| crystal | space group | method | formation enthalpy [eV/atom] | expt. |
|---|---|---|---|---|
| rock salt titanium nitride | - | HSE06 | -1.82 | formation enthalpy = -336 kJ/mol (NaCl type, 298 K) |
| Gd3Ga5O12 (gadolinium gallium garnet) | Ia-3d | r2SCAN | -2.76 | - |